Calculated properties

Sr3C6F5 (space group P-6m2) was studied in r2SCAN, for the best-conducting or the mean polarisation, where its Epl of the lowest plasmon mode (best-conducting or average polarization) equals 2.37 eV.